First-principles data

## a free-standing (011) film of 8 cation layers cut from polar orthorhombic (Pca21) ZrO2, polar axis c, with 2 H2O taken up on each face and 1 × (H⁺ taken off on the positive face and H⁺ added on the negative face) per 38 Å² cell
r2SCAN+rVV10 results
remark: not checked against measurements
mean bond length in cation layer 7 (counted from the polarization's positive face): 2.144 Å
mean bond length in cation layer 8 (counted from the polarization's positive face): 2.121 Å